Simulation summary

formula  symmetry  system  functional  remark  result  experimental value
CoRuNi2Ge4  Pm, no. 6  -1.2% uniaxial strain along [010]  PBEsol  -  atomic volume 13.3 Å3/atom  -
In3GaSe2S2  P3m1  +3% biaxial strain in the (0001) plane, other dimensions held  HSE06@PBE  -  calculated band gap 0.80 eV  -
GaAlAs2  Cm  -  PBE  -  heat of formation -0.41 eV atom⁻¹  -
Pt2PdNiSi4  Pm, no. 6  -  PET-OMat-S (machine-learned potential)  -  isotropic shear modulus μ (Hill approximation) 62.92 GPa; VRH-averaged elastic modulus E 167.1 GPa  -
Al3PAs2  I-4m2, no. 119  +3.6% uniaxial strain along [001], other dimensions held  PBEsol  -  calculated Eg^dir 1.673 eV  -
CsCl-type RbCl  -  +3.6% uniaxial strain along [110]  GW (G0W0@LDA)  -  calculated Eg^dir 7.770 eV  unstrained RbCl (NaCl type, Fm-3m): band gap = 8.2 eV
Hf2SSe3  P3m1, no. 156  -  rev-vdW-DF2  -  atomic volume 24.1 Å3/atom  -
SrAl2PbO6  P4/mmm, no. 123  at 1.5 GPa  r2SCAN  -  calculated band gap 0.00 eV  -
Cu2Al3  P-3m1  -  r2SCAN  -  N(E) within ~0.2 eV of EF 0.207 states/eV per atom  -
Sc2GaAlO6  Cm  on the lattice of In2GaAlO6  r2SCAN  doubtful: two programs disagree under PBEsol  hole conductivity effective mass (directional harmonic mean) 2.438 m_e  -
CoPtCu  P3m1, no. 156  +1.6% biaxial strain in the (0001) plane  LDA  -  net magnetization 0.62 μB/atom  -
Fe3Pd2BiAs  Fd-3m, no. 227  -  PBE  -  cell parameter a 12.21 Å  -
Sb2Se2Te  -  nanosheet, +1.5% biaxial strain in its plane  HSE06  -  calculated Eg^dir 1.300 eV  -
TiNbCo4  F-43m  -  MACE-MPA-0 (machine-learned potential)  -  isotropic shear modulus μ (Hill approximation) 66.99 GPa; VRH-averaged elastic modulus E 181.1 GPa; stiffness matrix element C11 278.5 GPa; stiffness matrix element C12 165.1 GPa; stiffness matrix element C44 74.90 GPa  -
TiTaC2  R-3m, no. 166  +1.6% uniaxial strain along [1-100]  PBEsol  -  cell parameter a 3.134 Å; c-axis lattice parameter 30.09 Å; density ρ 9.935 g/cc; mean NN distance 2.182 Å; shortest Ta nearest-neighbour distance 2.193 Å; d_max from Ta to its first coordination shell 2.232 Å  -
Ba4CaV5O15  P4/m, no. 83  -  PBE+U  -  net magnetization 0.20 μB/atom  -
YGa2AlN4  Pm, no. 6  -1.6% biaxial strain in the (001) plane  PET-OMat-S (machine-learned potential)  -  atomic volume 12.7 Å3/atom  -
TiSnS4  P-3m1  -  PBE+D3(BJ)  doubtful: the gap is so narrow that the bands may be inverted  CBM effective mass 0.66 m_e  -
Fe2Ti4Ge5  Ibam, no. 72  -  PBE  -  atomic volume 14.9 Å3/atom  -
Ga2AlP3  C222, no. 21  +1.5% biaxial strain in the (010) plane  PBE  -  hole conductivity effective mass (directional harmonic mean) 0.251 m_e; E_strained − E_unstrained 3.562 meV per atom; mean in-plane stress (negative in compression) 1.868 GPa  -
CaAl2Si2-type BaCd2As2  -  -  PBE  -  atomic volume 28.4 Å3/atom  -
Co3Cu3Sn2  R-3m, no. 166  -  PBEsol  -  net magnetization 0.45 μB/atom  -
Ca2ZrTiO6  P4/mmm, no. 123  -  PBE  -  density ρ 4.048 g/cc; mean NN distance 2.141 Å; cell parameter a 5.659 Å; c-axis lattice parameter 4.039 Å; average of the 12 shortest interatomic distances from the Ca site 2.839 Å  -
AgW  Pm-3m, no. 221  -  PBE  -  N(E) within ~0.2 eV of EF 1.276 states/eV per atom; Fermi-surface average of vF 3.714 10⁵ m/s  -